Computed values

* tetragonal TiGa2 [#141]: DFT-PBEsol mean surface energy of the equilibrium morphology 1.42 J/m², flatness of the crystal's equilibrium form 1.09, elongation of the Wulff shape 1, 5 nm particle formation energy -0.324 eV per atom